DFT results

- atomic oxygen on an amorphous Ta2O5 surface with 4.7 OH groups per nm², adsorbate loading of 0.79 per nm²: r2SCAN+rVV10 (remark: one small patch, and a learned potential made the glass; the surface is metastable, as it has a lower form; a bond of the surface opens) d_min(O_ads-Ta_surf) 1.94 Å, shortest adsorbate O–surface O bond length 1.47 Å
- Ca–Rb pair (neutral atoms, isolated), zero of energy at infinitely separated atoms, lowest electronic state obtained: scalar-relativistic r2SCAN (remark: not checked against measurements) E_int at R = 1.2 Å 69.41 eV, E_int at R = 1.3 Å 49.21 eV, E_int at R = 1.4 Å 35.39 eV, E_int at R = 1.5 Å 25.69 eV, E_int at R = 1.6 Å 18.75 eV, E_int at R = 1.8 Å 10.24 eV
- formation of NH2NH* and H* from N2H4* on the Mo(110) slab with Cp preadsorbed at a surface density of 1.7 nm⁻², lateral cell area: 1.75 nm²: harmonic transition-state theory on optB88-vdW//rev-vdW-DF2 (remark: the same calculation in rev-vdW-DF2 missed its lab check on clean surfaces' barriers; any barrier to entering the layer is left out) log10(sr) at 300 °C, with sr the reactive sticking coefficient without blocking by the layer 0.0
- nitrogen substituting for oxygen in amorphous InGaZnO4, O site, original bond lengths 1.96 Å (Zn), 2.03 Å (In), 2.08 Å (In): HSE (remark: a learned potential made the glass; not checked against measurements, and a related check on crystals missed; the RPA puts such levels lower in energy; one site in one model) Ec − ε(1+/1-) 0.79 eV
- diplatinum silicide (Pt2Si) (I4/mmm), Si vacancy: r2SCAN + transition-state theory with r2SCAN vibrations (remark: this method missed its lab check on diffusion in compounds; a lower path may exist) log₁₀(Dd / cm² s⁻¹) of the defect itself at 300 °C, perpendicular to the c axis -27.1
- HfCl4 on an a-Si3N4 slab with 4.3 NH2 and 4.3 NH per nm², molecular adsorption, coverage 0.86 nm⁻²: HSE06-D3//r2SCAN+rVV10 (remark: not checked against measurements; one small patch, and a learned potential made the glass; the surface is metastable, as it has a lower form) adsorption energy (negative if bound) -2.35 eV
- wurtzite AlN with O on 6.25% of the anion sites and compensating vacancies on 2.08% of the cation sites, (0001) film at +2% biaxial strain, Al47N45O3 cell: r2SCAN+rVV10 average Bader charge of Al 2.50 e, average Bader charge of N -2.50 e, average Bader charge of O -1.76 e
- one Au atom on free-standing monolayer h-BN with a four-atom hole (one N and its three neighbours) whose 6 rim atoms are replaced by O: HSE06+rVV10 on r2SCAN+rVV10 geometries (remark: the same calculation in r2SCAN+rVV10 missed its lab check) energy at the penetration transition state, referenced to the free atom 0.87 eV, transition-state energy of through-layer migration, adatom on the pristine layer as reference 1.20 eV
- bare molybdenum(110) versus amorphous TiO2, OH coverage 4.1 nm⁻², initial uptake of MoCl5 after the inhibitor butanal (100 Pa; a layer with a one-molecule gap in each cell wherever it stays), precursor gas at 10 Pa: transition-state theory on r2SCAN+rVV10 (no better than guessing on published processes) (remark: this method missed its lab check on sticking probabilities; first steps on ideal surfaces, not a film's selectivity; one patch of a glass that a learned potential made; this approach missed its lab check on selectivity; uptake on Mo(110) is rough; uptake on TiO2 is rough) decadic logarithm of the uptake rate ratio r(Mo(110))/r(TiO2) at 250 °C 0.0, decadic logarithm of the uptake rate ratio r(Mo(110))/r(TiO2) at 400 °C 0.0
- 4H-type GdAlO3, P31c structure at its equilibrium lattice parameters: HSE06 on r2SCAN+rVV10 geometries (remark: not checked against measurements; the 4H hexagonal cell's phonons weren't tested; 4f levels left out) calculated band gap Eg 6.53 eV
- β-gallium sesquioxide (C2/m), oxygen divacancy, on O bonded to 3 Ga at 1.91 Å on average and O bonded to 4 Ga at 2.01 Å on average, magnetization 1 μB per cell at charge +3 and 0 μB per cell at charge +2, not the lowest-energy form at charge +2: DD-r2SCAN (remark: one charge is never the lowest (negative U); the pair isn't bound at some charges; such values missed their lab check) vertical optical emission energy, conduction band to defect, charge +3 before capture 1.55 eV, vertical photoionization energy for electron emission from charge state +2 4.46 eV
- regular Hf-O bond near the interface of HfO2 on Si(001), 1.7 Å into the amorphous HfO2 from interface 1, the upper (001) face of Si against HfO2, total charge 0, reaction: among the atoms of Hf-O + H2, a step that breaks Si-O and H-H and forms Si-H, O-Hf and O-H: r²SCAN (remark: one path at one site in one model; a more direct path may be much lower; an end point may not be fully relaxed; more than one step, with one saddle converged; not checked against measurements) back-reaction barrier, Eb,rev 0.98 eV
- 4H-carborundum, W interstitial, total magnetic moment 0 μB for q = +4 and 1 μB for q = +3: HSE (remark: an unsure charge correction; such values missed their lab check) energy released on relaxing charge state +4 from the equilibrium geometry of charge state +3 to its own 0.51 eV, Huang-Rhys parameter for charge state +4, from the relaxed geometry of charge state +3 17, energy of the effective phonon mode at charge +4, 1D configuration coordinate for the +4/+3 transition 26 meV, energy released on relaxing charge state +3 from the equilibrium geometry of charge state +4 to its own 0.59 eV, Huang-Rhys parameter for charge state +3, from the relaxed geometry of charge state +4 20, energy of the effective phonon mode at charge +3, 1D configuration coordinate for the +4/+3 transition 27 meV
- symmetric Σ7 (321)[-111] tilt grain boundary in RuAl (CsCl structure) decorated with S on Ru sites, boundary loaded with 1.0 solute atoms per nm²: GGA-PBEsol (remark: not checked against measurements) segregation energy at the most favourable site relative to the corresponding bulk RuAl site, negative if bound -1.45 eV
- non-crystalline HfSiO4, reaction Hf-O + H2 → Hf-H + H-O of one molecule with one Hf-O bond, for a single typical 2.24 Å bond, target Hf 6-fold coordinated by O, leaving O attached to 1 Si and 2 Hf at 104° and 127° to the bond: r2SCAN+rVV10 (remark: barely checked against measurements; a learned potential made the glass; probably about 0.2 eV too low, to judge by coupled cluster on molecules; the search is unsure in glasses with a metal; the attacked bond doesn't fully break) energy of the activated complex relative to the free gas and the bare glass 2.10 eV, barrier to reaction from the molecule's energetically most favourable state beside the bond 2.18 eV
- amorphous SiO2 with 4.1 OH per nm², butylphosphonic acid adsorbed, 1.45 nm² cell: optB88-vdW//r2SCAN+rVV10 (remark: not checked against measurements; one patch of a glass that a learned potential made; the slab has a lower form) ΔE_ads for the molecularly adsorbed state (negative = stable) -1.73 eV
- bare Ir(111), reaction Ta(NMe2)5 → Ta(NMe2)4* + NMe2* (dissociative adsorption), 1.02 nm² cell: RPBE//r2SCAN+rVV10 (remark: r2SCAN+rVV10 missed its lab check on barriers; crowded by its periodic images) activation barrier relative to the adsorbed state -0.01 eV, apparent activation energy (TS relative to the separated reactants) 2.67 eV, reverse barrier height Eb,rev 0.71 eV, overall energy barrier (largest rise from any state to a later one) 2.69 eV
- interstitial O in a stack of monoclinic HfO2(001) between TaN(001) electrodes, 2.0 Å from the electrode's outer plane at interface 2, 7.5×10¹³ per cm²: GGA-PBEsol (remark: one site in one model; not checked against measurements) E_f at the electrode's EF (O2 molecule reference) -5.74 eV
- amorphous 1:3:2 indium-gallium-zinc oxide, In atom (neighbours O at 2.07, 2.09, 2.14, 2.24 and 2.29 Å; nearest metal Zn at 3.02 Å), pristine structure from quench run 5: r2SCAN ΔSCF (remark: not checked against measurements; a learned potential made the glass) ΔEB(In 3d) with respect to the pristine-film In average -0.25 eV
- platinum (Pt) (Fm-3m), self-supporting film (orientation (100), thickness 0.39 nm), at 300 K, for charge transport in the [001] direction in a slab of 2 atomic planes: RPBE on rescaled PBEsol geometries (remark: not checked against measurements) width-normalized ballistic conductance 8.26 G₀/nm, Sharvin conductance per unit area 1.60 ×10¹⁵ S/m², ballistic G/A as a fraction of the bulk value 0.778, (σ/τ)/(σ/τ)_bulk at equal constant τ 0.569
- niobium disilicide (NbSi2) (P6_222), native Si interstitial: r²SCAN (remark: another form has nearly the same energy) point-defect relaxation volume from a 243-site supercell calculation 18.0 Å³, minimum interatomic distance between the defect atom and Si 2.24 Å
- unbroken, regular In-O bond in the vicinity of the a-SiO2-on-a-InGaZnO4 interface (model no. 2), 0.4 Å into the amorphous SiO2 from interface 1, total charge 0, reaction: In-O + H2O → In-OH + H-O: r2SCAN+rVV10 (remark: one path at one site in one model; the bonds that change differ from those named; an end point may not be fully relaxed; the path dips below its end; not checked against measurements) energy of the final state with respect to the neutral site plus free H2O 1.35 eV
- the reaction Mo(OH)* → Mo* + OH* on Si-terminated tetragonal MoSi2(112): optB88-vdW//rev-vdW-DF2 (remark: this method puts whole depositions too far uphill) reaction energy for separately adsorbed reactants and products 0.16 eV
- La in place of Hf paired with a vacancy of O at the 180° domain wall on (100) in polar orthorhombic (Pca21) HfO2, with the tetragonal pattern kept and the polar layers in register, charge +1, defect at (0, 0, 0) and (0.25, -0.25, 0.25) of the non-polar parent's cell, 3-fold O site, one defect per 51 Å² of wall, wall moving with oxygen staying in its cation tetrahedron: r2SCAN+rVV10 (remark: not checked against measurements; depends on the cell's width) ΔE‡ for motion of the undefected domain wall, same area of wall 0.308 eV
- Al(C2H5)3Cl + Rh(CO)2 → Al(C2H5)2Cl + Rh(C2H5)(CO)2 reaction with all species adsorbed on Al/Rh-terminated RhAl(110): r2SCAN+rVV10//rev-vdW-DF2 (remark: this method puts whole depositions too far uphill) reaction energy for separately adsorbed reactants and products -0.64 eV
- gaseous GaF(OH)2, name: fluorodihydroxogallium: ωB97M-V without VV10//ωB97X-D3(BJ) permanent electric dipole moment 0.63 D
- bare W(100), one impact of a neutral 8 eV He atom, incident along the normal, on a line that passes 1.81 Å from W at the top and 1.89 Å from W at the top, slab at 0 K, depths below the host's highest atom, negative above it: r2SCAN molecular dynamics (remark: one trajectory, not a mean) instantaneous slab kinetic energy (t = 26.5 fs) 0.23 eV, instantaneous slab kinetic energy (t = 33.8 fs) 0.58 eV, instantaneous slab kinetic energy (t = 45.9 fs) 1.12 eV, instantaneous slab kinetic energy (t = 55.9 fs) 1.01 eV, instantaneous slab kinetic energy (t = 60 fs) 0.86 eV, instantaneous slab kinetic energy (t = 67.7 fs) 0.57 eV
- gas-phase dissociative electron attachment e⁻ + TaCl2(OEt) → TaCl2 + OEt⁻: B2GP-PLYP-D3(BJ)//ωB97X-D3(BJ) (remark: not checked against measurements; a ground state's spin is unsure) thermochemical reaction threshold ΔE(0 K) 3.61 eV
- wurtzite GaN with Be on 25% of the cation sites and Sn on 25% of the cation sites, stress-free, one quasi-random Ga24Be12Sn12N48 cell: DFT-LDA (remark: not checked against measurements) a 3.149 Å, lattice constant c 5.102 Å
- elemental tantalum (Ta) (Im-3m), under (110)[001] shear, all other stress components relaxed: r²SCAN (remark: this method missed its lab check; in r2SCAN an instability sets in before the peak) τ_ideal (true shear stress, first peak) 15.8 GPa, normalized ideal shear strength τ_max/G 0.217
- regular Al–O bond near the interface between amorphous In3GaZn2O8 and amorphous Al2O3 on top of it, 2.8 Å into the amorphous Al2O3 from interface 2, total charge 0, reaction: among the atoms of Al-O + HF, a step that breaks O-Al, Al-O, Al-O and O-H and forms Al-O, Al-O and O-H: HSE (remark: one path at one site in one model; a more direct path may be much lower; more than one step, with one saddle converged; not checked against measurements) ETS − EIS 0.53 eV, back-reaction barrier, Eb,rev 1.00 eV
- adsorbed HF on an unsupported MoS2 monolayer, molecular adsorption, coverage 0.72 nm⁻²: r2SCAN+rVV10 energy cost of deforming the surface to its adsorbed geometry 0.00 eV, deformation energy of the adsorbate 0.01 eV, ΔE_int of the deformed adsorbate and slab -0.17 eV, Ec^nl contribution to E_ads -0.06 eV, ΔE_ZPE on adsorption 0.04 eV, highest adsorbate harmonic frequency 3869 1/cm